Simulation summary

Na6Mg3CrSi2O12 (space group P1) | derived from Berry phases under strain for piezoelectricity (r²SCAN+U, with HSE06's ε∞) | thin-film sensor figure of merit (FOM) under substrate clamping: 16.0 GV/m